Simulation summary

Compound	Space group	Functional	Bulk modulus K [GPa]
Ge₅SiTaTi₂	C2, No. 5	PET-OMAD-S (machine-learned potential)	135
Fe₂LaNP	Cmcm, No. 63	SevenNet-l3i5 (machine-learned potential)	130